Calculated properties

At the r2SCAN ΔSCF on HSE06 geometries level, a Hf atom (bonded to 8 O at 2.07 to 2.44 Å; 1.1 Å into the orthorhombic HfO2 from the interface) in a stack of orthorhombic HfO2(100) on amorphous SiO2 (remark: atoms' shifts narrowly missed their lab check; one small model of the interface; the frozen core made Hf's shifts 21% too large in test molecules) shows a core-level Hf 4f binding-energy shift (relative to the mean line inside the orthorhombic HfO2) of 0.42 eV.

According to HSE06 ΔSCF on r2SCAN geometries, an oxygen self-interstitial (O$_{\mathrm{i}}$) in baddeleyite-type HfO$_2$ (charge +2, atom: Hf with 8 O at 2.04 to 2.27 Å, 2.3 Å from the defect) (remark: such values missed their lab check, which had only other elements; the frozen core may make Hf's shifts 10 to 20% too large) has a core-level Hf 4f binding-energy shift (relative to the perfect crystal) of 0.82 eV.

According to HSE06 ΔSCF, a Hf atom (bonded to 6 O at 1.94 to 2.20 Å; 2.8 Å from the defect's centre; 3.1 Å into the amorphous HfO2 from the SiO2/HfO2 interface nearest the channel's lower face) at interstitial H (charge +1; 1.0 Å into the amorphous HfO2 from the SiO2/HfO2 interface nearest the channel's lower face) in a stack of film of HfO$_2$ on SiO$_2$-covered Si(110) (remark: atoms' shifts narrowly missed their lab check; one small model of the interface; a final state kept from drawing electrons into an empty level; the frozen core made Hf's shifts 21% too large in test molecules) has a core-level Hf 4f binding-energy shift (relative to the mean line inside the amorphous HfO2 without the defect) of 0.59 eV.

According to r2SCAN ΔSCF, a Hf atom (bonded to 1 F at 2.02 Å and 5 O at 2.02 to 2.19 Å; bonded to the added F; 3.1 Å into the monoclinic HfO2(010) from the electrode's outer plane) at F on O's site (1.6 Å into the monoclinic HfO2(010) from the electrode's outer plane) in a stack of MIM structure with a monoclinic HfO$_2$(010) dielectric, TiN(001) electrodes and 7.5 × 10¹⁴ cm⁻² of excess O (remark: atoms' shifts narrowly missed their lab check; one small model of the interface; the shift's zero is unsure by a few tenths of an eV; the frozen core made Hf's shifts 21% too large in test molecules) has a core-level Hf 4f binding-energy shift (relative to the mean line 3 to 5.5 Å from the metal in the monoclinic HfO2(010) without the defect) of 0.25 eV.

At the PBEsol ΔSCF on r2SCAN geometries level, an oxygen self-interstitial adjacent to an oxygen self-interstitial (O$_{\mathrm{i}}$–O$_{\mathrm{i}}$) in ordered Hf$_{0.5}$Zr$_{0.5}$O$_2$ (Pc, no. 7) (polar orthorhombic phase, Hf and Zr in alternate (001) planes, charge +2, on the O site with 2 Hf at 2.04 to 2.13 Å and 1 Zr at 2.17 Å and the O site with 2 Zr at 2.04 to 2.16 Å and 1 Hf at 2.13 Å, atom: Hf with 8 O at 2.01 to 2.69 Å, 2.1 Å from the defect) (remark: such values missed their lab check, which had only other elements; the frozen core may make Hf's shifts 10 to 20% too large) shows a core-level Hf 4f binding-energy shift (relative to the perfect crystal) of 0.32 eV.

According to LAK ΔSCF on r2SCAN geometries, a Hf atom (bonded to 5 O at 2.02 to 2.19 Å and 2 Pt at 2.63 to 3.39 Å; 2.3 Å into the amorphous HfO2 from the electrode's outer plane) in a stack of a-HfO$_2$ between platinum (111) contacts (remark: atoms' shifts narrowly missed their lab check; one small model of the interface; the stack has a lower, rebuilt form; the shift's zero is unsure by a few tenths of an eV; the frozen core made Hf's shifts 21% too large in test molecules) has a core-level Hf 4f binding-energy shift (relative to the mean line 3 to 5.5 Å from the metal in the amorphous HfO2) of -0.58 eV.

According to LAK ΔSCF on r2SCAN geometries, a Hf atom (bonded to 7 O at 2.00 to 2.30 Å; bonded to the added O; 2.7 Å into the monoclinic HfO2(010) from the electrode's outer plane) at interstitial O (1.5 Å into the monoclinic HfO2(010) from the electrode's outer plane) in a stack of monoclinic HfO2(010) between W(110) electrodes with 5.6 more O per nm² (remark: atoms' shifts narrowly missed their lab check; one small model of the interface; a final state screened by an electron from the metal, up to 1 eV under the poorly screened one; the shift's zero is unsure by a few tenths of an eV; the frozen core made Hf's shifts 21% too large in test molecules) has a core-level Hf 4f binding-energy shift (relative to the mean line 3 to 5.5 Å from the metal in the monoclinic HfO2(010) without the defect) of -0.68 eV.

At the PBEsol ΔSCF on HSE06 geometries level, a Hf atom (bonded to 1 H at 1.98 Å and 6 O at 2.03 to 2.30 Å; bonded to the added H; 5.7 Å into the amorphous HfO2 from the interface) at interstitial H (charge -1; 4.2 Å into the amorphous HfO2 from the interface) in a stack of amorphous HfO2 on amorphous Al2O3 (remark: atoms' shifts narrowly missed their lab check; one small model of the interface; includes a wider rearrangement of the stack; the frozen core made Hf's shifts 21% too large in test molecules) shows a core-level Hf 4f binding-energy shift (relative to the mean line inside the amorphous HfO2 without the defect) of -0.52 eV, an initial-state part of the Hf 4f shift (relative to the mean line inside the amorphous HfO2 without the defect) of -0.49 eV and a final-state (screening) part of the Hf 4f shift (relative to the mean line inside the amorphous HfO2 without the defect) of -0.03 eV.

At the PBEsol ΔSCF on r2SCAN geometries level, a Hf atom (bonded to 7 O at 2.08 to 2.27 Å; 3.1 Å into the monoclinic HfO2(010) from the electrode's outer plane) in a stack of monoclinic HfO$_2$(010) sandwiched between Mo(110) electrodes with 5.6 additional O atoms/nm² (remark: atoms' shifts narrowly missed their lab check; one small model of the interface; a final state screened by an electron from the metal, up to 1 eV under the poorly screened one; the shift's zero is unsure by a few tenths of an eV; the frozen core made Hf's shifts 21% too large in test molecules) shows a core-level Hf 4f binding-energy shift (relative to the mean line 3 to 5.5 Å from the metal in the monoclinic HfO2(010)) of 0.04 eV, an initial-state part of the Hf 4f shift (relative to the mean line 3 to 5.5 Å from the metal in the monoclinic HfO2(010)) of 0.18 eV and a final-state (screening) part of the Hf 4f shift (relative to the mean line 3 to 5.5 Å from the metal in the monoclinic HfO2(010)) of -0.14 eV.

At the PBEsol ΔSCF on HSE06 geometries level, a Hf atom (bonded to 5 O at 1.90 to 2.10 Å; 4.5 Å from the defect's centre; 1.6 Å into the amorphous HfO2 from the interface) at an O vacancy with added H (charge +3; 0.3 Å into the amorphous HfO2 from the interface) in a stack of a-HfO$_2$-coated a-In$_3$GaZn$_2$O$_8$ (remark: atoms' shifts narrowly missed their lab check; one small model of the interface; includes a wider rearrangement of the stack; atoms move off their sites; the passivant doesn't stay bonded at the defect; the frozen core made Hf's shifts 21% too large in test molecules) shows a core-level Hf 4f binding-energy shift (relative to the same atom without the defect) of 0.67 eV, an initial-state part of the Hf 4f shift (relative to the same atom without the defect) of 0.66 eV and a final-state (screening) part of the Hf 4f shift (relative to the same atom without the defect) of 0.01 eV.

According to PBEsol ΔSCF on r2SCAN geometries, a hafnium substitutional on indium adjacent to an oxygen self-interstitial (Hf$_{\mathrm{In}}$–O$_{\mathrm{i}}$) in indium gallium zinc oxide (InGaZnO$_4$) (P2/m, no. 10) (Ga and Zn ordered in rows, charge -1, on the O site with 1 Zn at 1.98 Å and 3 In at 2.15 to 2.17 Å and the In site with 6 O at 2.15 to 2.21 Å, atom: Hf with 7 O at 2.04 to 2.26 Å, part of the defect) (remark: such values missed their lab check, which had only other elements; the frozen core may make Hf's shifts 10 to 20% too large) has a core-level Hf 4f binding-energy shift (relative to Hf on Ga's site at charge +1) of -0.69 eV.